Calculated properties

HfZrO4 in Cmmm (at 8 GPa) was studied in PBEsol, where its largest O–ligand distance in the first coordination shell equals 2.076 Å and its volume change equals -3.375 %.
ZrCe3O8 in C2/c, No. 15 ((010) biaxial strain, ε = +1.2%) was studied in PBEsol, where its largest O–ligand distance in the first coordination shell equals 2.783 Å and its strain perpendicular to the (010) plane equals -0.538 %.
Within PBEsol, Ca2RuO4 in Cmce (+0.75% uniaxial strain along [010]) is found to have a largest O–ligand distance in the first coordination shell of 2.249 Å and a mean transverse strain ε_trans of -0.269 %.
Within PBE, W2TeO9 in Cmmm (at 5 GPa) is found to have a largest O–ligand distance in the first coordination shell of 1.911 Å and a volume change of -2.837 %.
Within r2SCAN, alpha-V2Zn3O8 is found to have a largest O–ligand distance in the first coordination shell of 2.193 Å.
Within PBEsol, SiO2 in C2, No. 5 (uniaxially strained by -3% along [010]) is found to have a largest O–ligand distance in the first coordination shell of 1.639 Å and a mean transverse strain ε_trans of 0.911 %.
LaAlO3 in Imma (+1.2% biaxial strain in the (001) plane) was studied in r2SCAN, where its largest O–ligand distance in the first coordination shell equals 1.925 Å and its strain perpendicular to the (001) plane equals -0.610 %.
Na2SeO4 in Fddd, No. 70 was studied in PBE, where its largest O–ligand distance in the first coordination shell equals 1.676 Å.
WSnO5 in Pmn2_1, No. 31 ((001) biaxial strain, ε = -3%) was studied in PBE, where its largest O–ligand distance in the first coordination shell equals 2.178 Å and its strain perpendicular to the (001) plane equals 3.895 %.
Ge2N2O in Cmc2_1, No. 36 ((100) biaxial strain, ε = +1.2%) was studied in PBE, where its largest O–ligand distance in the first coordination shell equals 1.793 Å and its strain perpendicular to the (100) plane equals -0.540 %.
SrHfTa2O8 in Cm (-1.5% biaxial strain in the (001) plane) was studied in PBEsol, where its largest O–ligand distance in the first coordination shell equals 2.094 Å and its strain perpendicular to the (001) plane equals 0.135 %.
GeSi2O6 in C222, No. 21 ((001) biaxial strain, ε = -0.5%) was studied in LDA, where its largest O–ligand distance in the first coordination shell equals 1.719 Å and its strain perpendicular to the (001) plane equals 0.623 %.
Within r2SCAN, WMoO5 in Amm2 (+3.6% biaxial strain in the (001) plane) is found to have a largest O–ligand distance in the first coordination shell of 2.503 Å and a strain perpendicular to the (001) plane of -1.894 %.
KNO3 phase IV in Pnma (+3% biaxial strain in the (001) plane) was studied in LDA, where its largest O–ligand distance in the first coordination shell equals 1.255 Å and its strain perpendicular to the (001) plane equals -3.116 %.
Within PBEsol, monoclinic HfO2 ((010) biaxial strain, ε = -0.5%) is found to have a largest O–ligand distance in the first coordination shell of 2.219 Å and a strain perpendicular to the (010) plane of 0.389 %.
GeSi3O8 in C2, No. 5 ((001) biaxial strain, ε = -2.25%) was studied in PBEsol, where its largest O–ligand distance in the first coordination shell equals 1.743 Å.